First-principles data

[vdW-DF-cx] Nb₃Se₇ (P6₃/m, #176): magnetic moment = 0.00 Bohr magnetons per atom
[r2SCAN] MnY₅Si₃ (Pbcm, #57): magnetic moment = 0.29 Bohr magnetons per atom
[r2SCAN] Al₃Cd₂Ag₄ (P6₃/mmc, #194): magnetic moment = 0.00 Bohr magnetons per atom
[r²SCAN+U] V₄Ta₄CrSr₇O₂₄ (P222, #16): magnetic moment = 0.00 Bohr magnetons per atom
[r2SCAN] Al₆Nb₃ZrSc₄ (P6mm, #183): magnetic moment = 0.00 Bohr magnetons per atom
[r²SCAN+rVV10] CsHf9In2Bi3 (P-3m1): magnetic moment = 0.00 Bohr magnetons per atom
[r²SCAN+rVV10] Sn₃AuSe₂ (I4/mmm, #139): magnetic moment = 0.00 Bohr magnetons per atom
[r²SCAN+rVV10] Ta₂SiTe₄ (P1̄, #2): magnetic moment = 0.00 Bohr magnetons per atom
[r2SCAN] ZnH₂O (Pna2₁, #33): magnetic moment = 0.00 Bohr magnetons per atom
[r2SCAN] Pt₃Pd₄Hf₆Ge₄As₃ (R3, #146): magnetic moment = 0.00 Bohr magnetons per atom
[r2SCAN] Ta5C4N (R-3m): magnetic moment = 0.00 Bohr magnetons per atom
[r²SCAN+U+rVV10] TiGe6NbMoF24 (C2/c) (remark: the magnetic order is undecided): magnetic moment = 0.09 Bohr magnetons per atom
[r2SCAN] Pb₂Ni (I4/mcm, #140): magnetic moment = 0.00 Bohr magnetons per atom
[r²SCAN+rVV10] Hf₄CsGe₄Te₄ (Cmmm, #65): magnetic moment = 0.00 Bohr magnetons per atom
[r2SCAN] AlTlRbCsO₄ (I4̄, #82): magnetic moment = 0.00 Bohr magnetons per atom
[r²SCAN+rVV10] MgRb₂S₂ (Ibam, #72): magnetic moment = 0.00 Bohr magnetons per atom
[HSEsol] Ti₃AgSe₆ (P3̄1m, #162) (remark: the magnetic order is undecided): magnetic moment = 0.00 Bohr magnetons per atom
[r²SCAN+rVV10] Hf₁₆NiBe₁₅HgRb₂Te₁₆ (P1, #1): magnetic moment = 0.00 Bohr magnetons per atom
[r²SCAN+rVV10] IrRuZnBa₃O₉ (P3̄m1, #164): magnetic moment = 0.00 Bohr magnetons per atom
[r2SCAN] NaSc2Ti4Nb4N11 (P63mc): magnetic moment = 0.00 Bohr magnetons per atom
[BEEF-vdW] Mo3NH3 (R-3m): magnetic moment = 0.00 Bohr magnetons per atom
[optB86b-vdW] hafnium pentatelluride (Cmcm, #63): magnetic moment = 0.00 Bohr magnetons per atom
[r2SCAN] Ir8Pt2Be3Ga7 (P4mm): magnetic moment = 0.00 Bohr magnetons per atom
[r2SCAN] HfNb₄C₃NH (Cm, #8): magnetic moment = 0.00 Bohr magnetons per atom